crystal & case & method & remark & result \\
\hline
bare W(110) & reaction [C6H5N]H* + Ta(NMe2)5 → [C6H5N]Ta(NMe2)4* + HNMe2 (Ta(NMe2)5 = pentakis(dimethylamido)tantalum) at a full inhibitor layer of aniline (bound by aniline → C6H6N* + ½ H2; 2.7 per nm²), 1.48 nm² cell & optB88-vdW//r2SCAN+rVV10 & not checked against measurements & E$_{TS}$ − E(separated reactants) 0.65 eV; activation barrier from the adsorbed state 1.87 eV; reaction energy from the separated reactants to the adsorbed products 0.04 eV; overall reaction energy, separated reactants to separated products 0.40 eV \\
amorphous SiO2 with 4.1 OH per nm² & MoCl5 adsorbed on a full inhibitor layer of octylphosphonic acid (bound by OctPO3H2 + OH* → PC8H18O3* + H2O; 4.1 per nm²), 1.45 nm² cell & HSE06-D3(BJ)//r2SCAN+rVV10 & not checked against measurements; one patch of a glass that a learned potential made; the slab has a lower form & adsorption energy of the intact molecule, negative when bound -0.64 eV \\
amorphous Al2O3 with 7.2 OH per nm² & reaction O-H* + MoCl5 → O-MoCl4* + HCl at a full inhibitor layer of (dimethylamino)dimethyl(3,3,3-trifluoropropyl)silane (bound by SiMe2(C2H4CF3)(NMe2) + H* → SiC5H10F3* + C2H7N; 1.8 per nm²), 1.11 nm² cell & HSE06-D3(BJ)//r2SCAN+rVV10 & not checked against measurements; an unconfirmed saddle; one patch of a glass that a learned potential made; the slab has a lower form & E$_{TS}$ − E(separated reactants) 0.27 eV; activation barrier from the adsorbed state 1.16 eV; transition-state destabilization by the inhibitor (positive if raised), inhibited minus uninhibited surface at their respective best sites 1.72 eV \\
bare c-TaN(100) (distorted) & reaction Ta(NMe2)5 → Ta(NMe2)4* + NMe2* (Ta(NMe2)5 = pentakis(dimethylamido)tantalum), in-plane cell area 1.54 nm² & r2SCAN+rVV10 & this method missed its lab check on barriers; a higher saddle may lie on the way; a structure isn't fully relaxed; the adsorbed molecule has a nearly broken bond; the ideal slab's distortion is peculiar to this cell; the saddle covers only part of the step; the saddle may be that of another motion & activation barrier from the adsorbed state 0.15 eV \\
hydroxylated wurtzite ZnO(0001), with 5.6 bridging OH per nm² & reaction O-[C3H9Si]* + MoO2Cl2 → O-MoOCl2(O[C3H9Si])* at a full inhibitor layer of (dimethylamino)trimethylsilane (bound by SiMe3(NMe2) + H* → SiC3H9* + C2H7N; 2.8 per nm²), 1.44 nm² cell & HSE06-D3(BJ)//r2SCAN+rVV10 & not checked against measurements; other bonds change too; the polar slab has an unscreened field; the top may be a constrained point on the way into the layer & E$_{TS}$ − E(separated reactants) 0.65 eV \\
OH-terminated amorphous HfO$_{2}$ (6.7 OH nm⁻²) & (cyclopentadienyl)trimethoxohafnium adsorbed on a full inhibitor layer of acetic acid (bound by AcOH + OH* → C2H3O2* + H2O; 6.7 per nm²), less one molecule per cell,, surface cell area 1.19 nm², p = 10 Pa & transition-state theory on HSE06-D3(BJ)//r2SCAN+rVV10 & not checked against measurements; one patch of a glass that a learned potential made; with estimated vibrations & base-10 logarithm of the equilibrium fractional coverage of the intact adsorbate at 250 °C, without reactions -7.3 \\
clean (0001) surface of ruthenium & reaction HfCl4 → HfCl4* (between the inhibitors) at a full inhibitor layer of (dimethylamino)dimethyl(octyl)silane (bound by SiMe2(nOct)(NMe2) → SiC12H28N* + ½ H2; 1.9 per nm²), less one molecule per cell,, surface cell area 1.57 nm², p = 10 Pa & transition-state theory on optB88-vdW//r2SCAN+rVV10 & not checked against measurements; from a constrained structure, not a true saddle; the inhibitors move aside, over an unknown barrier; the reference layer relaxed to a lower form; the top may be a constrained point on the way into the layer; with estimated vibrations & log10 k$_{r}$ (reverse reaction, k$_{r}$ in s⁻¹) at 250 °C -5.0; base-10 logarithm of the reactive sticking coefficient, 250 °C 0.0 \\
clean (111) surface of copper & reaction C6H5S* + H2 → PhSH + H* at a full inhibitor layer of benzenethiol (bound by PhSH → C6H5S* + ½ H2; 5.4 per nm²), in-plane cell area 1.48 nm² & RPBE//r2SCAN+rVV10 & r2SCAN+rVV10 missed its lab check on layers' densities and losses & reaction energy from the separated reactants to the adsorbed products 0.01 eV; overall reaction energy, separated reactants to separated products -1.55 eV; energy of the separated products relative to the separated reactants, with surface annealing -2.39 eV; ΔE$_{des}$ (gaseous product) -1.56 eV \\
Si(110), with one H on each top Si atom & reaction Ru(dmbd)(CO)3 → Ru(dmbd)(CO)2* + CO (Ru(dmbd)(CO)3 = tricarbonyl(2,3-dimethylbutadiene)ruthenium), 1.25 nm² cell & rev-vdW-DF2//r2SCAN+rVV10 & not checked against measurements & reaction energy from the separated reactants to the adsorbed products 0.77 eV; overall reaction energy, separated reactants to separated products 0.91 eV; ΔE$_{des}$ (gaseous product) 0.14 eV \\
clean TiN (100) facet & reaction Ru(chd)(CO)3 → Ru(chd)(CO)2* + CO* (Ru(chd)(CO)3 = tricarbonyl(1,3-cyclohexadiene)ruthenium) at a full inhibitor layer of 3-hexyne (bound by hexyne → C6H9* + ½ H2; 2.8 per nm²), surface cell area 1.78 nm², p = 10 Pa & transition-state theory on r2SCAN+rVV10 & not checked against measurements; from a constrained structure, not a true saddle; with estimated vibrations & Arrhenius activation energy of the reaction from the adsorbed state at 250 °C 1.27 eV; log10 of the pre-exponential factor for the reaction from the adsorbed state in s⁻¹ at 250 °C 13.1; log10 of the forward rate constant from the adsorbed state (s⁻¹) at 250 °C 0.9; log10 k$_{r}$ (reverse reaction, k$_{r}$ in s⁻¹) at 250 °C 11.6; log10 of the one-way (forward) rate per site in s⁻¹ at 250 °C, with no reverse reaction -9.0 \\
hydroxyl-covered hexagonal La$_{2}$O$_{3}$(0001) (OH coverage 10.0 nm⁻²) & reaction Hf(NMe2)4 → Hf(NMe2)3* + NMe2* (Hf(NMe2)4 = tetrakis(dimethylamido)hafnium), in-plane cell area 1.20 nm² & r2SCAN+rVV10 & this method missed its lab check on barriers; a lower path may exist; includes a rearrangement of the surface; the slab has a lower form; the surface has many forms, and lower ones may exist & activation barrier from the adsorbed state 1.32 eV \\
amorphous WO$_{3}$ with an OH density of 4.1 nm⁻², as a model of native W oxide & reaction Ru(tmm)(CO)3 → Ru(tmm)(CO)2* + CO (Ru(tmm)(CO)3 = tricarbonyl(trimethylenemethane)ruthenium) at a full inhibitor layer of 3-hexyne (bound by hexyne + H* → C6H11*; 2.7 per nm²), surface cell area 1.46 nm², p = 10 Pa & transition-state theory on HSE06-D3(BJ)//r2SCAN+rVV10 & not checked against measurements; from a constrained structure, not a true saddle; one patch of a glass that a learned potential made; with estimated vibrations & Arrhenius activation energy of the reaction from the adsorbed state at 250 °C 2.47 eV; log10 of the forward rate constant from the adsorbed state (s⁻¹) at 250 °C -10.8; log10 k$_{r}$ (reverse reaction, k$_{r}$ in s⁻¹) at 250 °C 10.3; base-10 logarithm of the reactive sticking coefficient, 250 °C -22.8 \\
Mo(110) + (2×1)-O(3-fold hollow) at θ = 1/2 & bis(ethylcyclopentadienyl)ruthenium adsorbed, in-plane cell area 1.12 nm² & rev-vdW-DF2//r2SCAN+rVV10 & not checked against measurements & adsorption energy of the intact molecule, negative when bound -0.93 eV \\
4H-SiC(0001), with one H on each top Si atom & reaction Si-H* + Hf(MeCp)2Me(OMe) → Si-Me* + HfH(MeCp)2(OMe) (Hf(MeCp)2Me(OMe) = methoxo(methyl)bis(methylcyclopentadienyl)hafnium), 0.98 nm² cell & optB88-vdW//r2SCAN+rVV10 & not checked against measurements; on the hexagonally stacked one of this polytype's two terraces & reaction energy from the separated reactants to the adsorbed products -1.20 eV; overall reaction energy, separated reactants to separated products -0.26 eV; ΔE$_{des}$ (gaseous product) 0.94 eV \\
Cu2O(100) with 5.6 bridging OH per nm² (a model of copper's native oxide), carrying the product of O-H* + MoOF4 → O-MoOF3* + HF & H2 adsorbed, 1.43 nm² cell & r2SCAN+rVV10 & the precursor's own reaction is doubtful & shortest hydrogen–copper distance, from the molecule to the surface 3.06 angstrom; Bader net charge of the adsorbate 0.00 e \\
amorphous MoO3 with 4.1 OH per nm² (a model of molybdenum's native oxide) & reaction Mo(PhEt)2 → C16H19Mo* + H* (by C-H scission; Mo(PhEt)2 = bis(ethylbenzene)molybdenum), 1.46 nm² cell & rev-vdW-DF2//r2SCAN+rVV10 & not checked against measurements; one patch of a glass that a learned potential made & reaction energy from the separated reactants to the adsorbed products -0.52 eV \\